- the sublimation Hf2(NMe2)8(s) → Hf2(NMe2)8(g), molecular crystal, space group C2/c, 2 formula units per primitive cell: r2SCAN+rVV10//rev-vdW-DF2 (remark: the same calculation in rev-vdW-DF2 missed its lab check on differences between like compounds) sublimation energy excluding zero-point and thermal contributions 155.1 kJ/mol, ΔH_sub(298 K) 152.2 kJ/mol
- a bilayer of WSSe (S-W-Se from the bottom) on MoSSe (Se-Mo-S from the bottom) in AbA CbC stacking, sites lettered from the bottom, anions in capitals, strained to a common lattice: HSE06 on r2SCAN+rVV10 geometries (remark: not checked against measurements) valence band maximum at the Γ point with respect to the top-surface vacuum level -5.026 eV, proportion of the valence-band-edge state localised in layer 1 from the bottom 42 %, proportion of the valence-band-edge state localised in layer 2 from the bottom 58 %, E_CBM(K) − E_vac (top side) -3.646 eV, fraction of the CBM state localized on layer 1 from the bottom 100 %, fraction of the CBM state localized on layer 2 from the bottom 0.00 %
- α-AlF3(01-12) decorated with a single added AlF3 unit, added Al atom (originally bonded to 5 F) carrying 3 NMe2 (the surface has 3 F fewer), 1.92 nm² slab cell: r2SCAN+rVV10 Bader charge of the Al atom 2.55 e, total Bader charge on the ligands -2.35 e, outward displacement of the Al atom 0.16 Å, shortest surface bond of the Al atom 1.88 Å, number of remaining Al–surface bonds 2
- gas-phase reaction [Cu(NH2)]2 → 2 Cu(NH2): a collision-limit estimate on PBE0-D3(BJ) (remark: not checked against measurements) log10 of the upper limit to the high-pressure-limit rate constant (s⁻¹) at 200 °C -7.0, log10 of the upper limit to the high-pressure-limit rate constant (s⁻¹) at 300 °C -2.6, log10 of the upper limit to the high-pressure-limit rate constant (s⁻¹) at 400 °C 0.5
- process H2O2 + Ge(OH)4 → H2O + Ge(OH)3(OOH) in the aqueous phase, in pure water, 1 M undissociated molecules, continuum solvation only: LC-ωPBE-D3(BJ)/SMD//B3LYP-D4 (remark: checked against only a few measurements) ΔG at 25 °C 23.5 kJ/mol
- TiCl4 adsorbed on the silicon-terminated (021) face of the C49 polymorph of TiSi2 (a axis shortest, b axis longest): detailed balance with unit sticking on rev-vdW-DF2 (remark: this method missed its lab check on binding energies) log10(k_des/s⁻¹) at 200 °C 11.6, log10(k_des/s⁻¹) at 300 °C 12.2, log10(k_des/s⁻¹) at 400 °C 12.6
- layer of O adatoms on Si-terminated PtSi (011) (axes b < a < c), slab cell with a surface area of 1.58 nm²: optB88-vdW//rev-vdW-DF2 (remark: not checked against measurements) average formation energy per adsorbate at a coverage of 0.6 nm⁻², relative to gas-phase O2 -2.75 eV
- gas-phase reaction Zr(N(CH3)2)4 + cyclo[NHSiH2NHSiH2] → Zr(NHSiH2NHSiH2N(CH3)2)(N(CH3)2)3, second reactant: a molecular model of a silazane ring of two Si; surface modeled: silicon nitride: transition-state theory with Eckart tunneling on ωB97M-V//ωB97X-D3(BJ) (remark: not checked against measurements; a structure keeps a stray imaginary mode; overstated, as the saddle lies below the reactants) base-10 logarithm of the high-pressure-limit probability of reaction per collision at 100 °C 0.0, base-10 logarithm of the high-pressure-limit probability of reaction per collision at 200 °C -0.3, base-10 logarithm of the high-pressure-limit probability of reaction per collision at 300 °C -1.2, base-10 logarithm of the high-pressure-limit probability of reaction per collision at 400 °C -2.1
- organosilicate glass (SiCOH) with CH3/Si = 1/3 (Si30C10O55H30 model), reaction Si-O + H2O → Si-OH + H-O of one molecule with one Si-O bond, single typical site, bond length 1.6 Å, target Si coordination: 4 O, leaving O coordination: 2 Si, bond angle at O: 145°, evaluated for the reaction product: r2SCAN+rVV10 (remark: the glass is a bond-switching model) net charge on the attacked Si by Bader partitioning 3.26 e, leaving O Bader charge -1.48 e, Bader charge of the molecule-derived O -1.46 e, Bader charge on the transferred H atom 0.66 e
- amorphous phase of In-Ga-Zn-O with 5:1:6 cation stoichiometry, O atom (bonded to 2 In and 1 Zn; to 2 In and 2 Zn without the defect; 2.27 Å from the defect) at an O vacancy (charge 0; the missing O was bonded to 1 In, 1 Ga and 1 Zn; nearest metals Zn at 1.5 Å, Ga at 1.7 Å, In at 2.7 Å, Zn at 3.2 Å and Zn at 3.4 Å): LAK on r2SCAN geometries (remark: such values missed their lab check; a learned potential made the glass; it may ionize in a larger cell) C_Q(¹⁷O) 4.36 MHz
- gas-phase reaction SiH3OH → SiHOH + H2: CCSD(T)//PBE0-D3(BJ) (remark: the same calculation in ωB97M-V missed its lab check on main-group barriers) activation enthalpy at 298 K (one step) 271.1 kJ/mol
- gaseous Mo(CO)2(PH3)⁺, doublet, cation of: dicarbonyl(phosphine)molybdenum: ωB97X-D3(BJ) (remark: a ground state's spin is unsure) zero-point vibrational energy 1.211 eV
- rutile germanium(IV) oxide, As replacing Ge, defect charge +1, conc. 1E20 cm-3, w/o free-carrier scattering, directional avg.: HSE06 (partly with r2SCAN force constants) + T-matrix and Boltzmann transport (remark: the same calculation in r2SCAN missed its lab check on dopants that give free carriers; the defect's scattering is probably a little low; the change in the bonds probably reaches beyond the atoms calculated) κ_lat at 300 K with the defect modeled as a pure force-constant perturbation 50.5 W m-1 K-1
- Pt3In7 (Im-3m), cell and coordinates from the r²SCAN meta-GGA: HSE06 + Boltzmann transport with a constant mean free path (remark: not checked against measurements) [ρ(B) − ρ(0)]/ρ(0) (orbital, B ⊥ J, mean of three axes, Bλ = 100 T nm) 4.3 %, [ρ(B) − ρ(0)]/ρ(0) (orbital, B ⊥ J, mean of three axes, Bλ = 1000 T nm) 70 %, orbital Δρ_∥/ρ_0 averaged over three axes at Bℓ = 100 T·nm 2.7 %, orbital Δρ_∥/ρ_0 averaged over three axes at Bℓ = 1000 T·nm 39 %
- the reaction SiClN(CH3)2* → N(CH3)2* + SiCl* on Ni-terminated δ-Ni2Si(100) (axes b < a < c): RPBE//rev-vdW-DF2 (remark: not checked against measurements) surface reaction energy ΔE, each adsorbate in its own cell 0.23 eV
- rs-MgO (16-f.u. supercell, 4 Mg replaced with Be), lowest arrangement found, stress-free, space group Pmn21, pseudocubic axes a ≤ b ≤ c, single domain at 0 K and fixed strain: GGA-PBEsol (remark: the same calculation in r2SCAN+rVV10 missed its lab check; r2SCAN+rVV10 misses the rise in permittivity seen in real (Be,Mg)O films) mean static relative permittivity 9.01, static dielectric constant along a 8.96, b-axis static dielectric constant 8.96, static permittivity parallel to the c axis 9.10